Within ωB97X-D3(BJ), the reactant complex of the gas-phase protolysis InF3 + PH3 → In(PH2)F2 + HF (singlet) is found to have a H–F separation for the bond created by the reaction of 3.91 Å and a H-F Mayer bond order (bond formed by the reaction) of 0.00.